{"formula": "beryllium diphosphide (BeP2)", "sg": "Pna21", "xc": "r2SCAN", "volume [Å³/atom]": 16.4}
{"formula": "Mn2B2H", "sg": "I41/amd", "xc": "r2SCAN", "density [g/cm³]": 6.11, "energy above competing phases [meV/atom]": 225, "cohesive energy [eV/atom]": 4.38, "states at Fermi level [per eV per atom]": 0.29}
{"formula": "lithium zinc germanate (Li2ZnGeO4)", "sg": "Pmn21", "xc": "PBEsol", "formation energy [eV/atom]": -1.92}
{"formula": "Cd2Al2Te5", "sg": "P-3m1", "xc": "r2SCAN+D4", "formation energy [eV/atom]": -0.45}
{"formula": "Ba2PtIrO6", "sg": "C2/m", "xc": "r2SCAN", "volume [Å³/atom]": 15.4}
{"formula": "ZnGa2GeN4", "sg": "Pmn21", "case": "temperature: 300, grain: 20", "xc": "Boltzmann equation in r2SCAN", "mean lattice thermal conductivity at 300 K by the Boltzmann equation in r2SCAN [W/(m K)]": 90.22, "lattice thermal conductivity in its worst direction at 300 K by the Boltzmann equation in r2SCAN [W/(m K)]": 88.19, "ratio of the best direction's lattice thermal conductivity to the worst's at 300 K by the Boltzmann equation in r2SCAN": 1.06, "mean width of the phonons, as a share of their frequency, at 300 K by the Boltzmann equation in r2SCAN [%]": 0.45, "share of the lattice thermal conductivity that is tunnelling between modes at 300 K by the Boltzmann equation in r2SCAN [%]": 0.25, "mean lattice thermal conductivity in r2SCAN at 300 K in grains of 20 nm [W/(m K)]": 9.6}
{"formula": "Zn3Al", "sg": "P-6m2", "xc": "r2SCAN", "formation energy [eV/atom]": 0.06}
{"formula": "Sc3Hf4Ir4Pt3Sb7", "sg": "Imm2", "xc": "r2SCAN", "volume [Å³/atom]": 21.1}
{"formula": "Ba2HfSi2O8", "sg": "P4bm", "xc": "r2SCAN", "density [g/cm³]": 5.37, "energy above competing phases [meV/atom]": 29, "cohesive energy [eV/atom]": 6.61}
{"formula": "NiAlSi", "sg": "Cmce", "case": "(311) surface, no spin", "xc": "r2SCAN", "surface energy [J/m2]": 1.57}
{"formula": "Li4Al2Ti5Nb4O25", "sg": "P1", "xc": "r2SCAN, harmonic", "lowest optical phonon at Γ (negative if imaginary) by r2SCAN [cm⁻¹]": 54, "highest phonon at Γ without the LO shift by r2SCAN [cm⁻¹]": 1010, "lowest phonon among the waves that double the cell (negative if imaginary) by r2SCAN [cm⁻¹]": 43, "most imaginary phonon (negative, or 0 if there is none) by r2SCAN [cm⁻¹]": 0, "top of the phonon spectrum by r2SCAN [cm⁻¹]": 1035, "mean phonon frequency by r2SCAN [cm⁻¹]": 408}
{"formula": "ScHf2N3", "sg": "P63mc", "xc": "r2SCAN", "bulk modulus [GPa]": 253}
{"formula": "CaTa2O4", "sg": "Cmm2", "xc": "HSE06", "calculated least direct gap [eV]": 2.69, "calculated band gap with spin-orbit coupling [eV]": 2.06, "density [g/cm³]": 8.86, "energy above competing phases [meV/atom]": 27}
{"formula": "BeGe3O7", "sg": "Cmcm", "xc": "r2SCAN", "electronic permittivity by r2SCAN": 3.55}
{"formula": "Cu2MnSnO4", "sg": "P2/m", "xc": "r2SCAN", "volume [Å³/atom]": 12.9}
{"formula": "Ba4Bi3TeO12", "sg": "R-3", "xc": "r2SCAN+rVV10", "density [g/cm³]": 7.58, "energy above competing phases [meV/atom]": 16, "cohesive energy [eV/atom]": 4.80, "states at Fermi level [per eV per atom]": 0.12}
{"formula": "La2IrSi3", "sg": "P6/mmm", "xc": "r2SCAN", "density [g/cm³]": 7.05, "energy above competing phases [meV/atom]": -48, "cohesive energy [eV/atom]": 5.82, "states at Fermi level [per eV per atom]": 0.33}
{"formula": "Ni12Al7", "sg": "R-3", "xc": "r2SCAN", "net magnetic moment [μB/atom]": 0.00}
{"formula": "CsBaP", "sg": "P4/nmm", "case": "element: Ba", "xc": "r2SCAN+rVV10, harmonic", "lowest optical phonon at Γ (negative if imaginary) by r2SCAN [cm⁻¹]": 26, "highest phonon at Γ without the LO shift by r2SCAN [cm⁻¹]": 207, "lowest phonon among the waves that double the cell (negative if imaginary) by r2SCAN [cm⁻¹]": -5, "top of the phonon spectrum by r2SCAN [cm⁻¹]": 232}
{"formula": "CaLa2Te4", "sg": "I-42d", "xc": "derived from AMSET without the carriers' screening of phonons (r2SCAN's bands fitted to HSE06's, with spin-orbit coupling), and from the phonons' Boltzmann equation (r2SCAN+rVV10)", "peak figure of merit with holes at 600 K for the lattice scaled from 300 K": 0.51}
{"formula": "manganese silicon nitride (MnSiN2)", "sg": "Pna21", "xc": "r2SCAN, with HSE06's ε∞", "largest coupling of a longitudinal thickness vibration [%]": 1.4, "largest longitudinal piezoelectric voltage coefficient [mV m/N]": 32.8, "largest harvesting figure e31,f²/ε [GPa]": 6.7, "largest coupling of a shear thickness vibration [%]": 2.8}
{"formula": "Ti4O3N", "sg": "Pm-3m", "xc": "r2SCAN, for the best-conducting or the mean polarisation", "energy of the lowest plasmon for the best-conducting or the mean polarisation [eV]": 4.22}
{"formula": "W2MoB3", "sg": "Cmcm", "xc": "vdW-DF-cx", "density [g/cm³]": 13.31, "energy above competing phases [meV/atom]": 10, "states at Fermi level [per eV per atom]": 0.44}
{"formula": "Cu2HgSnTe4", "sg": "I-42m", "case": "temperature: 300, bands: hse06, doping: 20", "xc": "r2SCAN's bands fitted to HSE06's (with spin-orbit coupling)", "band gap of the bands used, in HSE06 with spin-orbit coupling, negative for an overlap [eV]": 0.18}
{"formula": "hexagonal InGaO3", "case": "(10-12) surface plane", "xc": "r2SCAN", "surface energy [J/m2]": 1.42}
{"formula": "MgCo(CO3)2", "sg": "R-3", "xc": "r2SCAN+U", "remark": "the magnetic order is undecided", "largest atomic moment [μB]": 2.65, "magnetisation [T]": 0.38, "lead of parallel spins over the best other order [meV per magnetic atom]": 0.0}
{"formula": "praseodymium stannate (Pr2Sn2O7)", "sg": "Fd-3m", "case": "temperature: 300", "xc": "r2SCAN+rVV10", "lattice thermal conductivity along c at 300 K by the Boltzmann equation in r2SCAN [W/(m K)]": 6.66}
{"formula": "MgZn2As2", "sg": "P-3m1", "case": "temperature: 600, bands: hse06, carriers: electrons, doping: 19", "xc": "AMSET without the carriers' screening of phonons (r2SCAN's bands fitted to HSE06's, with spin-orbit coupling)", "Seebeck coefficient with 10¹⁹ electrons per cm³ at 600 K by AMSET [μV/K]": -318, "peak power factor with electrons at 600 K by AMSET [μW/(cm K²)]": 30.8, "peak power factor with electrons at 600 K by AMSET along the best axis [μW/(cm K²)]": 31.6, "ratio of the best axis's peak power factor with electrons at 600 K by AMSET to the worst axis's at that doping": 1.1, "peak figure of merit with electrons at 600 K for an assumed lattice": 1.01}
{"formula": "CaP4", "sg": "P21/c", "xc": "r2SCAN", "shear modulus [GPa]": 26, "Young's modulus [GPa]": 67}
{"formula": "HfNb2VC3N", "sg": "P4/mmm", "xc": "r2SCAN", "calculated band gap [eV]": 0.00}
{"formula": "HgAsP", "sg": "Pna21", "xc": "r2SCAN", "bulk modulus [GPa]": 50}
{"formula": "Fe2Al2SiTe2", "sg": "P-3m1", "xc": "r2SCAN", "net magnetic moment [μB/atom]": 0.00}